According to LAK on r2SCAN geometries, an O atom (bonded to 3 Ga; 3.54 Å from the defect) at an O vacancy holding two H (charge +2; as one H on metal and a hydroxyl; the missing O was bonded to 3 Ga; nearest metals Ga at 1.9 Å, Ga at 2.3 Å, Ga at 2.5 Å, Ga at 2.7 Å and Ga at 2.9 Å) in amorphous Ga2O3 (remark: such values missed their lab check; a learned potential made the glass) has a quadrupole coupling C_Q of ¹⁷O of 6.44 MHz.

At the LAK on r2SCAN geometries level, an O atom (bonded to 4 Zn; 2.91 Å from the defect) at interstitial H (charge -1; as H on metal; nearest metals Zn at 1.7 Å, In at 1.9 Å, In at 2.8 Å, Zn at 2.8 Å and Zn at 2.9 Å) in a-InZnO (In:Zn = 1:5) (remark: such values missed their lab check; a learned potential made the glass; usually not the lowest form at this charge) shows a quadrupole coupling C_Q of ¹⁷O of 2.33 MHz.

At the HSE06 on r2SCAN geometries level, an O atom (bonded to 2 Ga and 2 Zn; 2.02 Å from the defect) at an O vacancy (charge +2; the missing O was bonded to 2 Ga and 2 Zn; nearest metals Ga at 1.9 Å, Zn at 2.4 Å, Ga at 2.4 Å, Zn at 2.5 Å and Zn at 3.6 Å) in amorphous InGaZnO_x (In/Ga/Zn molar ratio 2/1/3) (remark: such values missed their lab check; a learned potential made the glass; includes a lasting rearrangement of the glass) shows a quadrupole coupling C_Q of ¹⁷O of -3.31 MHz.

According to LAK on r2SCAN geometries, an O atom (bonded to 1 In and 2 Ga; 3.56 Å from the defect) at an O vacancy holding one H (charge +1; as H on metal; the missing O was bonded to 3 Ga; nearest metals Ga at 1.9 Å, Ga at 1.9 Å, Ga at 2.6 Å, In at 3.2 Å and Ga at 3.3 Å) in a-InGaO (In:Ga = 1:2) (remark: such values missed their lab check; a learned potential made the glass) has a quadrupole coupling C_Q of ¹⁷O of 6.05 MHz.

According to r2SCAN with semicore states, an O atom (bonded to 2 In, 1 Ga and 1 Zn at 1.89 to 2.31 Å) in amorphous InGaZnO_x (In/Ga/Zn molar ratio 3/2/1) (pristine, quenched model 7) (remark: such values missed their lab check; a learned potential made the glass) has a quadrupole coupling C_Q of ¹⁷O of 2.26 MHz.

According to r2SCAN meta-GGA, an O atom (bonded to 2 Ga; 2.80 Å from the defect) at an O vacancy with one H 2.2 Å away (charge -1; as H on metal; the missing O was bonded to 1 Ga and 3 Zn; the metals nearest to the vacant site are Ga at 1.5 Å, Zn at 1.7 Å, Zn at 1.8 Å, Zn at 2.0 Å and Ga at 3.3 Å) in a-GaZnO (Ga:Zn = 1:1) (remark: such values missed their lab check; a learned potential made the glass; metals trap two of the electrons; the sign means little, as η is near 1) has a quadrupole coupling C_Q of ¹⁷O of 4.18 MHz and a field-gradient asymmetry η of 0.96.

At the r2SCAN meta-GGA level, an O atom (of a hydroxyl; neighbours In at 2.15 Å (which has 5 O), Zn at 2.30 Å (5 O), In at 2.42 Å (5 O); H at 0.974 Å; 0.97 Å from the defect) at interstitial H (charge +1; as a hydroxyl; nearest metals Zn at 2.6 Å, In at 2.6 Å, In at 2.7 Å, Zn at 2.9 Å and Ga at 3.2 Å) in amorphous InGaZnO₄ generated with a cooling rate of 270 K/ps (remark: such values missed their lab check; a learned potential made the glass; includes a lasting rearrangement of the glass; the sign means little, as η is near 1) shows a quadrupole coupling C_Q of ¹⁷O of -5.62 MHz and a field-gradient asymmetry η of 0.98.

At the LAK on r2SCAN geometries level, an O atom (neighbours Zn at 1.87 Å (which has 4 O), In at 2.04 Å (5 O), In at 2.16 Å (6 O); 2.88 Å from the defect) at an O vacancy holding one H (charge -1; as H on metal; the missing O was bonded to 3 In and 1 Ga; nearest metals In at 2.2 Å, In at 2.6 Å, Ga at 2.7 Å, In at 2.8 Å and In at 3.3 Å) in amorphous In-Ga-Zn oxide (In:Ga:Zn = 5:1:6) (remark: such values missed their lab check; a learned potential made the glass; it may ionize in a larger cell; metals trap two of the electrons, and in HSE06 such forms are almost never as stable as charge +1; the sign means little, as η is near 1) shows a quadrupole coupling C_Q of ¹⁷O of 3.11 MHz and a field-gradient asymmetry η of 0.97.

According to r2SCAN meta-GGA, an O atom (bonded to 2 In and 1 Ga; 3.59 Å from the defect) at an O vacancy holding one H (charge -1; as H on metal; the missing O was bonded to 1 In and 2 Ga; nearest metals In at 1.8 Å, Ga at 2.0 Å, Ga at 2.2 Å, Ga at 3.3 Å and Ga at 3.5 Å) in a-InGaO (In:Ga = 1:5) (remark: such values missed their lab check; a learned potential made the glass; metals trap two of the electrons, and in HSE06 such forms are almost never as stable as charge +1) has a quadrupole coupling C_Q of ¹⁷O of 5.60 MHz and a field-gradient asymmetry η of 0.50.

According to HSE06 on r2SCAN geometries, an O atom (bonded to 2 Ga and 1 Zn; 2.95 Å from the defect) at interstitial H (charge -1; as H on metal; nearest metals Ga at 1.5 Å, Ga at 2.6 Å, Ga at 2.8 Å, Ga at 3.1 Å and Zn at 3.1 Å) in a-GaZnO (Ga:Zn = 2:1) (remark: such values missed their lab check; a learned potential made the glass; usually not the lowest form at this charge; includes a lasting rearrangement of the glass) has a quadrupole coupling C_Q of ¹⁷O of 5.75 MHz.

At the HSE06 on r2SCAN geometries level, an O atom (bonded to 3 In and 1 Zn; 3.96 Å from the defect) at interstitial H (charge -1; as H on metal; nearest metals Zn at 1.7 Å, In at 2.0 Å, Zn at 2.5 Å, In at 3.1 Å and In at 3.3 Å) in a-InZnO (In:Zn = 2:1) (remark: such values missed their lab check; a learned potential made the glass; usually not the lowest form at this charge; includes a lasting rearrangement of the glass) shows a quadrupole coupling C_Q of ¹⁷O of 2.58 MHz.

According to LAK on r2SCAN geometries, an O atom (bonded to 4 Zn; 3.09 Å from the defect) at an O vacancy with one H 3.7 Å away (charge -1; as H on metal; the missing O was bonded to 4 Zn; the metals nearest to the vacant site are Zn at 1.3 Å, Zn at 1.7 Å, Zn at 1.7 Å, Zn at 2.8 Å and In at 3.3 Å) in a-InZnO (In:Zn = 1:3) (remark: such values missed their lab check; a learned potential made the glass; it may ionize in a larger cell; metals trap two of the electrons, and in HSE06 such forms are almost never as stable as charge +1; includes a lasting rearrangement of the glass) has a quadrupole coupling C_Q of ¹⁷O of 1.91 MHz.

According to r2SCAN with semicore states, an O atom (bonded to 3 In and 1 Zn at 2.04 to 2.31 Å) in amorphous In-Ga-Zn oxide (In:Ga:Zn = 2:3:1) (defect-free, quenched sample 4) (remark: such values missed their lab check; a learned potential made the glass) has a quadrupole coupling C_Q of ¹⁷O of -3.85 MHz.

According to LAK on r2SCAN geometries, an O atom (bonded to 2 Ga and 1 Zn; 2.67 Å from the defect) at interstitial H (charge -1; as H on metal; nearest metals Zn at 1.7 Å, Ga at 1.7 Å, Zn at 2.8 Å, Ga at 3.1 Å and Ga at 3.1 Å) in a-GaZnO (Ga:Zn = 5:1) (remark: such values missed their lab check; a learned potential made the glass; usually not the lowest form at this charge) has a quadrupole coupling C_Q of ¹⁷O of 4.35 MHz.

According to r2SCAN with semicore states, an O atom (bonded to 2 Ga and 1 Zn at 1.83 to 1.99 Å) (the higher in coupling of 2 such) in amorphous InGaZnO_x (In/Ga/Zn molar ratio 1/4/1) (pristine, quenched model 7) (remark: such values missed their lab check; a learned potential made the glass) has a quadrupole coupling C_Q of ¹⁷O of 6.30 MHz.

According to LAK on r2SCAN geometries, an O atom (bonded to 2 In and 2 Zn; 2.91 Å from the defect) at an O vacancy (charge 0; the missing O was bonded to 2 In and 2 Zn; nearest metals Zn at 1.7 Å, In at 1.8 Å, In at 2.1 Å, Zn at 2.3 Å and Zn at 3.0 Å) in a-InZnO (In:Zn = 1:1) (remark: such values missed their lab check; a learned potential made the glass) has a quadrupole coupling C_Q of ¹⁷O of 3.22 MHz.

According to LAK on r2SCAN geometries, an O atom (bonded to 2 In and 1 Ga; 2.78 Å from the defect) at an O vacancy with one H 2.0 Å away (charge -1; as H on metal; the missing O was bonded to 3 In; the metals nearest to the vacant site are In at 1.7 Å, In at 1.7 Å, In at 2.2 Å, Ga at 3.6 Å and Ga at 3.6 Å) in amorphous In-Ga-Zn oxide (In:Ga:Zn = 3:1:2) (remark: such values missed their lab check; a learned potential made the glass; metals trap two of the electrons, and in HSE06 such forms are almost never as stable as charge +1) has a quadrupole coupling C_Q of ¹⁷O of 4.24 MHz.

According to HSE06 on r2SCAN geometries, an O atom (bonded to 2 In and 1 Ga; 2.96 Å from the defect) at interstitial H (charge +1; as a hydroxyl; nearest metals Zn at 2.4 Å, Ga at 2.5 Å, In at 2.6 Å, In at 2.8 Å and In at 2.9 Å) in amorphous InGaZnO_x (In/Ga/Zn molar ratio 4/1/1) (remark: such values missed their lab check; a learned potential made the glass) has a quadrupole coupling C_Q of ¹⁷O of 6.26 MHz.

At the LAK on r2SCAN geometries level, an O atom (bonded to 2 In and 1 Ga; 3.35 Å from the defect) at two interstitial H from a split H2 (charge 0; as one H on metal and a hydroxyl; the metals nearest to either H are In at 1.8 Å, Ga at 2.6 Å, In at 2.7 Å, In at 2.7 Å and In at 2.8 Å) in a-InGaO (In:Ga = 2:1) (remark: such values missed their lab check; a learned potential made the glass) shows a quadrupole coupling C_Q of ¹⁷O of 3.19 MHz.

According to r2SCAN with semicore states, an O atom (bonded to 2 In and 1 Ga at 1.82 to 2.16 Å) in amorphous InGaZnO_x (In/Ga/Zn molar ratio 1/2/1) (pristine, quenched model 7) (remark: such values missed their lab check; a learned potential made the glass) has a quadrupole coupling C_Q of ¹⁷O of 5.34 MHz.

According to r2SCAN meta-GGA, an O atom (of a hydroxyl; neighbours Zn at 2.09 Å (which has 4 O), In at 2.19 Å (6 O), In at 2.36 Å (6 O); H at 0.987 Å; 0.99 Å from the defect) at interstitial H (charge -1; as a hydroxyl; nearest metals Zn at 2.5 Å, Ga at 2.7 Å, In at 2.7 Å, Zn at 2.7 Å and In at 2.9 Å) in amorphous InGaZnO_x (In/Ga/Zn molar ratio 3/1/1) (remark: such values missed their lab check; a learned potential made the glass; it may ionize in a larger cell; metals trap two of the electrons, and in HSE06 such forms are almost never as stable as charge +1) has a quadrupole coupling C_Q of ¹⁷O of -5.85 MHz and a field-gradient asymmetry η of 0.66.

At the r2SCAN with semicore states level, an O atom (bonded to 4 Zn at 1.91 to 1.98 Å) in amorphous InGaZnO_x (In/Ga/Zn molar ratio 1/3/6) (pristine, quenched model 8) (remark: such values missed their lab check; a learned potential made the glass) shows a quadrupole coupling C_Q of ¹⁷O of 1.32 MHz.

At the LAK on r2SCAN geometries level, an O atom (bonded to 3 In and 1 Zn; 2.78 Å from the defect) (the lower in coupling of 2 such) at an O vacancy (charge 0; the missing O was bonded to 3 In; nearest metals In at 1.5 Å, In at 1.9 Å, In at 2.7 Å, In at 2.8 Å and Zn at 2.9 Å) in a-InZnO (In:Zn = 5:1) (remark: such values missed their lab check; a learned potential made the glass) shows a quadrupole coupling C_Q of ¹⁷O of 1.20 MHz.

According to r2SCAN with semicore states, an O atom (bonded to 2 In and 2 Ga at 1.84 to 2.23 Å) in amorphous In-Ga-Zn oxide (In:Ga:Zn = 2:1:2) (defect-free, quenched sample 6) (remark: such values missed their lab check; a learned potential made the glass) has a quadrupole coupling C_Q of ¹⁷O of 2.33 MHz.